First-principles data

With DFT-PBEsol, we obtain for AlGaS$_2$Te (space group Imm2) an energy relative to the Pmm2 order of 0.178 meV/atom.
Calculations on CdHgSSe (space group Ima2) with DFT (r2SCAN) yield an energy relative to the Pmm2 order of -0.510 meV/atom.
Calculations on YTiAu$_6$ (space group P1) (ordered P1 structure with 67% unlike-atom pairs) with hybrid DFT (HSE06) (remark: doubtful: it includes the strain energy of another functional's geometry) yield an energy relative to the Pmm2 order of 7.920 meV/atom.
With DFT-PBEsol, we obtain for AgGa$_3$AsPSe$_2$ (space group P1) an energy relative to the Pmm2 order of -1.266 meV/atom.
Calculations on Al$_2$In$_2$NPAs$_2$ (space group Amm2) with DFT-PBEsol yield an energy relative to the Pmm2 order of -11.06 meV/atom.
Calculations on PbSnTe2 (space group Pmmm) with hybrid DFT (HSE06) yield an energy relative to the Pmm2 order of 0.327 meV/atom.
With hybrid DFT (HSE06), we obtain for Zn$_3$HgSe$_4$ (space group Pmm2) (Pm ordering) an energy relative to the Pmm2 order of 0.032 meV/atom.
With MACE-MPA-0 (machine-learned potential), we obtain for MoSi$_3$C$_4$ (space group Fmm2) (Aem2 ordering) an energy relative to the Pmm2 order of 81.83 meV/atom.